Computed values

Crystal & Space group & System & Functional & Remark & Result & measured \\
\hline
L10 PtMn & - & under +3% shear between [100] and [001] & RPBE & - & magnetic moment 0.00 μB per atom & - \\
ScInN2 & P3m1 & - & GW (G0W0 from PBE) & - & theoretical E$_{g}$ (direct) 2.024 eV & - \\
Ge2SSe & - & sheet, +2.4% biaxial strain in its plane & HSE06@PBE & - & theoretical E$_{g}$ 1.99 eV & - \\
platinum nickel silicide (PtNi$_{3}$Si$_{4}$) & P4mm, #99 & - & PET-OMat-S (machine-learned potential) & - & formation energy from the elements -0.46 eV atom⁻¹ & - \\
aluminum telluride (Al$_{2}$Te$_{3}$) & R3, #146 & - & PBEsol & - & theoretical E$_{g}$ (direct) 0.722 eV & Al2Te3 (hexagonal, P63mc): band gap 2.3 eV \\
lanthanum yttrium indium oxide (LaYIn$_{2}$O$_{6}$) & P3m1, #156 & at a pressure of 6 GPa & r²SCAN & - & average volume per atom 13.1 Å3/atom & - \\
WMo$_{3}$Ag$_{2}$Pt$_{2}$ intermetallic & Pmm2, #25 & - & PBEsol & - & ρ$_{calc}$ 14.64 g/cm3; average distance from each atom to its closest neighbor 2.713 Å; unit cell dimension a 4.518 Å; unit-cell parameter b 5.427 Å; cell length c 4.984 Å; average of the 12 shortest interatomic distances from the Ag site 2.792 Å & - \\
HfW$_{2}$S$_{3}$Se$_{3}$ & - & 2D slab, strained +1% along both in-plane axes & r²SCAN & - & E$_{strained}$ − E$_{unstrained}$ 2.962 meV/atom; average in-plane stress (tensile positive) 1.431 N/m & - \\
PtNiSi2 & Pmn21 & -2.4% biaxial strain in the (001) plane & SCAN & - & theoretical E$_{g}$ 0.00 eV & - \\
Zr$_{2}$CN & Pnma, #62 & - & SCAN & doubtful: it includes the strain energy of another functional's geometry & ΔE vs. Pm order 5.334 meV/atom & - \\
KLiTa2O6 & R3 & at 9 GPa & PBE & - & average volume per atom 11.7 Å3/atom & - \\
EuAuIn4Ga & Pnma & - & PBE+U & - & magnetic moment 1.02 μB per atom & - \\
MgZn2N2 & P-3m1 & - & r²SCAN & - & average volume per atom 10.9 Å3/atom & - \\
ordered InAs$_{0.2}$Sb$_{0.8}$ & R3m, #160 & - & LDA & - & average volume per atom 32.4 Å3/atom & - \\
aluminum tantalum oxide (AlTaO$_{4}$) & Pnc2, #30 & - & HSE06@PBE & - & theoretical E$_{g}$ 5.62 eV & - \\
3R-MoSe$_{2}$ & - & (0001) plane strained biaxially by -3% & GFN1-xTB (tight binding) & doubtful: it relaxed to a cell whose proportions differ from the given one's by over 8% & E$_{strained}$ − E$_{unstrained}$ 18.39 meV/atom; mean in-plane normal stress in the tension-positive convention -5.108 GPa & - \\